Calculated properties

According to PBEsol, the (10-10) face of Sc3RuAl3Sn2 [#189] (12.0 Å film) has a specific surface energy of 1.26 J m⁻².

At the r²SCAN+SOC level, the (001) face of BaSr2Pd [#63] (10.4 Å film) shows a specific surface energy of 0.36 J m⁻².

According to N12, the (11-20) face of Ta3NbC2N2 [#187] (4.5 Å film) (remark: doubtful: it includes the strain energy of another functional's geometry) has a specific surface energy of 3.05 J m⁻².

According to HISS, the (11-20) surface of KPbP [P63mc] (6.2 Å film) (remark: doubtful: it includes the strain energy of another functional's geometry) has a specific surface energy of 0.44 J m⁻².

At the r2SCAN level, the (0001) face of CrPd3Cu3 [#176] (11.0 Å film) (remark: not the ground state) shows a specific surface energy of 1.44 J m⁻².

According to r²SCAN+SOC, the (110) surface of PtZnIn [F-43m] (6.5 Å film) (remark: doubtful: it includes the strain energy of another functional's geometry) has a specific surface energy of 1.03 J m⁻².

At the HSE06 level, the (010) surface of In4GaTe5 [Immm] (6.1 Å film) (remark: doubtful: it includes the strain energy of another functional's geometry) shows a specific surface energy of 0.10 J m⁻².

At the PBEsol level, the (110) face of Ti4CrPd3 [#123] (4.1 Å film) shows a specific surface energy of 2.09 J m⁻².